First-principles data

RPBE on r²SCAN geometries gives Be on Ta's site in amorphous TaC (mean over sites) (remark: not checked against measurements; a learned potential made the glass; some hops don't start from their lowest state; some hops differ from the host atom's; only 1 site gave a value; sites were chosen for an easy hop of the host's atom) a binding energy to a neighbouring Ta vacancy (positive if they attract) of -0.82 eV and an activation energy of the vacancy hop relative to Ta's own (barrier difference less binding) of -0.47 eV.

LDA gives the bilayer of WSSe (Se-W-S from the bottom) over WSSe (S-W-Se from the bottom) at the stacking midway between AbA BcB and AbA CaC (compressive normal stress of 2 GPa across the layers, letters run bottom to top, capital letters denote anions) (remark: not checked against measurements) an energy (enthalpy) relative to AbA BcB stacking of 30.05 meV per unit cell and an interlayer spacing between the facing atomic planes of 3.053 Å.

HSE06 predicts that Lu_Hf in baddeleyite-type HfO2 (charge +1, spin 1, about C1 symmetry, nucleus: O with 3 Hf at 2.05 to 2.15 Å, 2.66 Å from the atom with the most spin) (remark: a lower, rearranged state exists) has an isotropic ¹⁷O hyperfine coupling a of -5.26 MHz, an axial ¹⁷O hyperfine coupling b (A∥ = a + 2b) of -5.57 MHz, a net spin on the atom (in its Voronoi cell) of 0.065 electrons, a net s spin on the atom (in its PAW sphere) of 0.002 electrons and a net p spin on the atom (in its PAW sphere) of 0.059 electrons.

r²SCAN+rVV10 predicts that a C atom (bonded to 2 C, and to 2 Rh of the surface) of intact adsorbed dicobalt hexacarbonyl tert-butylacetylene on bare Rh(111) (coverage 1.01 per nm²) (remark: partly dissociated, with a bond stretched by over 18%; at best metastable, as a reacted form is lower) has a shortest bond length C-C of 1.40 Å, a longest bond length C-C of 1.53 Å, a shortest bond length C-Rh (to the surface) of 2.02 Å, a longest bond length C-Rh (to the surface) of 2.21 Å and a height above the adsorbate-free surface's top heavy atom of 1.8 Å.

r2SCAN predicts that O interstitial in amorphous In-Zn-O (In:Zn = 1:1) (charge -1, with O bonded to Zn at 2.03 Å, In at 2.23 Å, Zn at 2.31 Å, In at 2.41 Å) (remark: a learned potential made the glass) has a Bader charge of that O of -0.95 e.

HSE06 gives a Si vacancy near the interface of SiO2 on 4H-SiC(1-100) (5.6 Å into the 4H-SiC from interface 2, at a site bonded to 4 C) (remark: one site in one model; this method missed its lab check) an isotropic C-13 hyperfine coupling of the atom with the most spin (charge state -2) of 67.2 MHz.

PBEsol on HSE06 geometries gives interstitial H (charge +1; 1.8 Å into the amorphous Al2O3 from the interface; nearest its centre are H at 0.0 Å, O at 1.0 Å and O at 1.6 Å) in a stack of non-crystalline ZrO2 layer over a non-crystalline Al2O3 underlayer (remark: atoms' shifts narrowly missed their lab check; one small model of the interface) an initial-state O 1s binding-energy shift caused by the defect (one atom 1.0 Å from the defect's centre) of 1.00 eV, an initial-state O 1s binding-energy shift caused by the defect (one atom 1.6 Å from the defect's centre) of -0.08 eV, an initial-state Al 2p binding-energy shift caused by the defect (one atom 2.4 Å from the defect's centre) of 0.17 eV, an initial-state Al 2p binding-energy shift caused by the defect (one atom 2.5 Å from the defect's centre) of 0.03 eV, an initial-state O 1s binding-energy shift caused by the defect (one atom 2.7 Å from the defect's centre) of 0.16 eV and an initial-state Al 2p binding-energy shift caused by the defect (one atom 2.7 Å from the defect's centre) of 0.05 eV.

r²SCAN + T-matrix and Boltzmann transport predicts that Si_O in ZnInGaO4 (space group R3m) (site: O, ordered, coordinated by 1 Zn + 3 In, charge +4, Si relaxed off the lattice site, akin to an interstitial adjacent to a vacancy, no free-carrier scattering, 1e20 defects/cm³, averaged over directions) (remark: this method missed its lab check on dopants that give free carriers; the real, disordered material conducts heat much less well; rough, as an atom is too loosely held to be harmonic) has a lattice thermal conductivity at 300 K (with only the defect's mass change) of 23.9 W/(m K).

DD-PBE0 gives a-In-Ga-Zn-O (In:Ga:Zn = 1:2:1) containing an O_i defect (at a site where it rests at charge 0 as a peroxide ion, with O bonded to In at 2.11 Å, In at 2.21 Å, and O bonded to Zn at 2.03 Å, Zn at 2.21 Å, In at 2.25 Å) (remark: a learned potential made the glass; not checked against measurements, and a related check on crystals missed; a single hole may be bound too weakly; one site in one model) an effective correlation energy U of -1.38 eV.

RPBE at r²SCAN's lattice gives Si_Ga–V_Ga in GaAs (charge 0, Cs symmetry, local vibrational mode: the 3rd highest of 3) (remark: the ground state's spin is unsure) a harmonic wavenumber (64-site cell, one k-point) of 354 cm-1.

HSE06 gives Hf on Al's site next to a vacancy of Al in α-Al2O3 (space group R-3c) (charge -3, spin 1/2, about C1 symmetry, nucleus: Al with 6 O at 1.81 to 2.00 Å, 3.42 Å from the atom with the most spin) (remark: the sign means little, as η is near 1) a quadrupole coupling eQVzz/h of ²⁷Al of 3.37 MHz and a field-gradient asymmetry η of 0.99.

HSE06 predicts that an Al atom (bonded to 4 N at 1.85 to 1.88 Å; 1.9 Å from the defect's centre; 1.5 Å into the Al0.25Ga0.75N from the interface at the N face (000-1) of Al0.25Ga0.75N) at an N dangling bond (backed by two Ga and one Al) (charge 0; spin moment 1 μB; 1.1 Å into the Al0.25Ga0.75N from the interface at the N face (000-1) of Al0.25Ga0.75N) in a stack of SiO2/Al0.25Ga0.75N structure with polar interfaces (remark: one small model of the interface) has an intrinsic-atomic-orbital (IAO) charge of Al (ground state) of 1.10 e.

DD-PBE0 gives Cl on O's site in amorphous In-Ga-Zn oxide (In:Ga:Zn = 3:2:1) (mean over sites) (remark: a learned potential made the glass; not checked against measurements; a lower hop is often missed; one hop doesn't show how mobile it is; the sites that gave a value needn't be typical) a lowest single-hop barrier (charge +1, Cl moves to another place) of 1.81 eV.

HSE06 on r²SCAN geometries gives a Zn atom (bonded to 4 O; 3.87 Å from the defect) at an O vacancy (charge 0; the missing O was bonded to 2 Ga and 1 Zn; nearest metals Ga at 1.5 Å, Ga at 1.6 Å, Zn at 1.6 Å, Zn at 3.7 Å and Ga at 3.8 Å) in amorphous gallium-zinc oxide (2:1 Ga:Zn) (remark: such values missed their lab check; a learned potential made the glass; the sign means little, as η is near 1) a quadrupole coupling C_Q of ⁶⁷Zn of -21.5 MHz.

r2SCAN gives Zr migration by the vacancy mechanism in Al3Sc (space group Pm-3m) (starting from Zr on Al's site and a vacancy of Al, whose lowest pair has Zr moved to Sc's site, rich limits set by the pure elements or spontaneous vacancies, ignoring other compounds) (remark: this method missed its lab check; an upper bound; diffusion in real samples may be far faster) an activation energy of diffusion with equilibrium vacancies (Al-rich) of 2.59 eV and an activation energy of diffusion with equilibrium vacancies (Sc-rich) of 1.93 eV.

r²SCAN + harmonic transition-state theory predicts that O vacancy close to the Si(001)/SiO2 interface (0.1 Å into the Si from interface 1, total charge +1, reaction: Si-H-Si → Si-Si + H on a nearby anion) (remark: one path at one site in one model; more than one step, with one saddle converged; the products have a lower arrangement; only H's modes are counted; no tunnelling; not checked against measurements) has a kinetic isotope effect on the reverse rate, hydrogen over deuterium (at 125 °C) of 5.8 and a kinetic isotope effect on the reverse rate, hydrogen over deuterium (at 400 °C) of 2.9.

r²SCAN with semicore states predicts that an O atom (bonded to 1 In, 1 Ga and 2 Zn at 1.83 to 2.36 Å) in amorphous 1:1:2 indium-gallium-zinc oxide (non-defective cell, melt-quench realization 8) (remark: such values missed their lab check; a learned potential made the glass) has a quadrupole coupling C_Q of ¹⁷O of -1.95 MHz.

harmonic transition-state theory on optB88-vdW//rev-vdW-DF2 gives the reaction Al(CH3CH(CH2)CH3)(Cp)* → Al(CH3CH(CH2)CH3)* + (Cp)* on Al/Ru-terminated RuAl(110) (remark: the same calculation in rev-vdW-DF2 missed its lab check on barriers; an adsorbate's ring lies on the surface, and has nearly left its metal) a log10 of the forward rate constant in s⁻¹ (200 °C) of 12.0, a log10 of the forward rate constant in s⁻¹ (300 °C) of 12.2 and a log10 of the forward rate constant in s⁻¹ (400 °C) of 12.4.

ωB97M-V/C-PCM//B3LYP-D4 gives the aqueous H2O2 + In(NH2)2(NH3)(NHIn(NH2)2(NH3)) reaction that gives In(NH2)2(NH3)(OOH) + In(NH2)3(NH3) (1 M undissociated species in pure water, implicit solvent only) (remark: checked against only a few measurements) a Gibbs energy of reaction at 25 °C of -19.8 kJ/mol.

optB88-vdW//rev-vdW-DF2 predicts that the reaction Al(EtCp)I2* → Al(EtCp)I* + I* on Al-terminated Ni2Al3(10-11) (remark: the same calculation in rev-vdW-DF2 missed its lab check; an adsorbate's ring lies on the surface, and has nearly left its metal) has an activation barrier from the adsorbed reactant of 0.04 eV.

RPBE ΔSCF on r²SCAN+rVV10 geometries predicts that a Si atom (bonded to N and 3 C) of intact adsorbed trimethyl(pyrrolidino)silane on bare Cu(111) (coverage 0.67 per nm²) (remark: its lab check passed, but had no case like this) has a core-level Si 2p3/2 binding energy (from the Fermi level, calibrated to one measured line) of 100.82 eV.

HSE06 ΔSCF on r²SCAN+rVV10 geometries predicts that a C atom (in C11H19O2Ti; bonded to 3 H and C; 4.4 Å above the adsorbate-free surface's top heavy atom; one of 3 alike) of the adsorbed product of the step O-Ti(C5Me5)(OMe)2* + H2O → O-Ti(C5Me5)(OH)(OMe)* + MeOH (earlier: Ti(C5Me5)(OMe)3 binds at O-H and loses OMe as MeOH) on hydroxylated anatase TiO2 (001) facet with 4.7 singly coordinated OH groups per nm² (at a coverage of 0.78/nm²) (remark: its lab check passed, but had no case like this; the real surface's full reconstruction is left out; the product may have lower forms) has a core-level C 1s binding energy (from the vacuum level of the adsorbate-free surface, calibrated to one measured line) of 291.33 eV.

PBEsol on rescaled r²SCAN geometries gives a free-standing wire, 1.21 nm across and running along [100], of NbP (space group I41md) (modeled as a periodic Nb12P12 cell of 24 atoms) (remark: functionals differ widely on its moments) a density of states at the Fermi level of 0.620 states/(eV atom).

PBE0-D3(BJ)//ωB97X-D3(BJ) predicts that the product-side complex in the gas-phase protolytic ligand exchange WH(O)F3 + H2 → WH2(O)F2 + HF (multiplicity = 1) (remark: not checked against measurements) has an enthalpy at 298 K relative to the separated reactants of 78.8 kJ/mol.

HSE06 ΔSCF gives a Zn atom (bonded to 3 O at 1.92 to 2.06 Å, 1 Zn at 2.44 Å and 1 In at 2.95 Å; 1.5 Å from the defect's centre; 5.4 Å into the amorphous In3GaZn2O8 from the interface) at an O vacancy (charge 0; 5.2 Å into the amorphous In3GaZn2O8 from the interface) in a stack of non-crystalline Al2O3 layer over a non-crystalline In3GaZn2O8 underlayer (remark: atoms' shifts narrowly missed their lab check; one small model of the interface) a core-level Zn 2p binding-energy shift (relative to the mean line inside the amorphous In3GaZn2O8 without the defect) of 0.11 eV.

optB86b-vdW on r²SCAN geometries gives Nb_Al in AuAl2 (space group Fm-3m) (element-rich limits at μi = μi(pure element) or where a vacancy formation energy reaches zero, other compounds neglected) (remark: not checked against measurements) a solution energy (Au-rich, Nb from bulk Nb) of 1.17 eV and a solution energy (Al-rich, Nb from bulk Nb) of 1.83 eV.

harmonic transition-state theory on r²SCAN+rVV10//rev-vdW-DF2 gives dissociation of adsorbed SiH2I2 into SiH2I* and I* on the Co/Si-terminated (100) surface of CoSi at a Cp precoverage of 1.9 nm⁻² (surface cell area 1.56 nm²) (remark: the same calculation in rev-vdW-DF2 missed its lab check on clean surfaces' barriers; it may split as it lands; the barrier may be too high, as the path starts above the reactants' lowest state; the slab's lower magnetic state isn't used) a log10 of the forward rate constant in s⁻¹ (200 °C) of 5.1, a log10 of the forward rate constant in s⁻¹ (300 °C) of 6.4 and a log10 of the forward rate constant in s⁻¹ (400 °C) of 7.3.

ωB97M-V//r²SCAN+rVV10 gives the reaction Sr* + 2 F* + SiI4(g) → Sr vacancy + SrFI(g) + SiFI3(g) at a top Sr atom (originally bonded to 7 F) on SrF2(111) facet (1.29 nm² surface cell) (remark: r2SCAN+rVV10 missed its lab check on which materials etch) an overall reaction energy per atom removed of 5.79 eV.

HSE06 (relaxed in HSE06) predicts that Cl occupying the oxygen site in amorphous 2:1:1 In-Ga-Zn oxide (remark: a learned potential made the glass; not checked against measurements; the sites that gave a value needn't be typical) has a standard deviation over sites of the reaction energy of filling the O vacancy (from ½Cl2, charge 0 when empty and +1 when filled, Fermi level at the conduction band minimum) of 0.53 eV and a standard deviation over sites of the reaction energy of filling the O vacancy (from ½Cl2, charge +2 when empty and +1 when filled, Fermi level at the conduction band minimum) of 0.67 eV.

PBEsol on HSE06 geometries predicts that In_Si–Pt_Si in Si (charge 0, spin 1/2, about Cs symmetry, nucleus: Pt with 3 Si at 2.32 to 2.34 Å and 1 In at 2.63 Å, part of the defect, 2.34 Å from the atom with the most spin) (remark: transition-metal guests' couplings missed their lab check; the orbital term is left out, and may be large) has an axial ¹⁹⁵Pt hyperfine coupling b (A∥ = a + 2b) of 192 MHz.

transition-state theory on r²SCAN+rVV10 gives the etch step (*N)2(*NH)SiF + HF(g) + MeOH(g) → (*N)2SiF2···*NH2 + CH3OH(g) (HF adding across the Si-N back bond (to *NH), with MeOH as the proton's relay) on β-Si3N4(0001) with 6.0 NH2 and 6.0 NH per nm² (1.50 nm² cell) (remark: this method missed its lab check on barriers; a higher saddle may lie on the way; the products lie above the transition state) a log10 of the rate constant of crossing the barrier in s⁻¹ (from the adsorbed state, 25 °C) of -9.2, a log10 of the rate constant of crossing the barrier in s⁻¹ (from the adsorbed state, 250 °C) of -0.1 and a log10 of the rate constant of crossing the barrier in s⁻¹ (from the adsorbed state, 600 °C) of 4.7.

r2SCAN predicts that tetragonal P42/nmc HfO2 with Ca and W substituting 6.25% and 6.25% of the cations, respectively (cell and ions relaxed to zero stress, single Hf28Ca2W2O64 SQS cell) (remark: not checked against measurements; the tetragonal cell is distorted, and is tetragonal only on average) has a shortest edge of the pseudocubic cell of 5.076 Å, a middle edge of the pseudocubic cell of 5.087 Å and a longest edge of the pseudocubic cell of 5.289 Å.